Calculated properties

With r²SCAN, we obtain for Ca2Mg2GeSi [P4mm] (at T = 600 K) a lattice thermal conductivity (kL) of 2.3 W/mK, a κ_lat without phonon-isotope scattering of 2.3 W/mK, a lattice thermal conductivity including grain-boundary scattering (100 nm grains) of 1.9 W/mK, a lattice component of thermal diffusivity of 1.3 mm²/s, an isochoric volumetric heat capacity of 1.73 MJ/(m³ K) and a heat-capacity-weighted relative anharmonic linewidth (% of phonon frequency) of 2.8.
Calculations on CaCoP2O7 [P-1] (at T = 300 K) with r2SCAN+U yield a κL along a of 1.7 W/mK, a κ_lat (b axis) of 2.1 W/mK and a phonon thermal conductivity parallel to c of 2.2 W/mK.
Calculations on La2Ni2O5 [P42/m] (at T = 600 K) with r2SCAN+U yield a lattice thermal conductivity (kL) of 5.0 W/mK, a κ_lat without phonon-isotope scattering of 5.0 W/mK, a lattice thermal conductivity including grain-boundary scattering (100 nm grains) of 3.6 W/mK, a lattice component of thermal diffusivity of 1.7 mm²/s, an isochoric volumetric heat capacity of 2.96 MJ/(m³ K) and a heat-capacity-weighted relative anharmonic linewidth (% of phonon frequency) of 2.2.
Calculations on BaNiCr2O8 [R-3] (at T = 600 K) with r2SCAN+U yield a lattice thermal conductivity (kL) of 1.5 W/mK, a κ_lat without phonon-isotope scattering of 1.5 W/mK, a lattice thermal conductivity including grain-boundary scattering (100 nm grains) of 1.3 W/mK, a lattice component of thermal diffusivity of 0.53 mm²/s, an isochoric volumetric heat capacity of 2.83 MJ/(m³ K) and a heat-capacity-weighted relative anharmonic linewidth (% of phonon frequency) of 4.8.
With r²SCAN, we obtain for kyawthuite (BiSbO4) (at T = 600 K) a lattice thermal conductivity (kL) of 3.8 W/mK, a κ_lat without phonon-isotope scattering of 3.8 W/mK, a lattice thermal conductivity including grain-boundary scattering (100 nm grains) of 3.0 W/mK, a lattice component of thermal diffusivity of 1.3 mm²/s, an isochoric volumetric heat capacity of 2.92 MJ/(m³ K) and a heat-capacity-weighted relative anharmonic linewidth (% of phonon frequency) of 3.3.
With r2SCAN+U, we obtain for La2ZnMnO6 [P21/c] (at T = 600 K) a κL along a of 2.2 W/mK, a κ_lat (b axis) of 1.9 W/mK and a phonon thermal conductivity parallel to c of 2.1 W/mK.
Calculations on BeP2 [C2/c] (at T = 300 K) with r²SCAN yield a lattice thermal conductivity (kL) of 86 W/mK, a κ_lat without phonon-isotope scattering of 86 W/mK, a lattice thermal conductivity including grain-boundary scattering (100 nm grains) of 24 W/mK, a lattice component of thermal diffusivity of 45 mm²/s, an isochoric volumetric heat capacity of 1.92 MJ/(m³ K) and a heat-capacity-weighted relative anharmonic linewidth (% of phonon frequency) of 0.22.
Calculations on SnMoO2 [P2/c] (at T = 300 K) with r2SCAN+U+rVV10 (remark: metallic, and in good metals electrons carry most of the heat; the lattice part leaves out scattering by electrons, so may be too high) yield a lattice thermal conductivity (kL) of 7.1 W/mK, a κ_lat without phonon-isotope scattering of 7.3 W/mK, a lattice thermal conductivity including grain-boundary scattering (100 nm grains) of 5.3 W/mK, a lattice component of thermal diffusivity of 3.1 mm²/s, an isochoric volumetric heat capacity of 2.29 MJ/(m³ K) and a heat-capacity-weighted relative anharmonic linewidth (% of phonon frequency) of 1.9.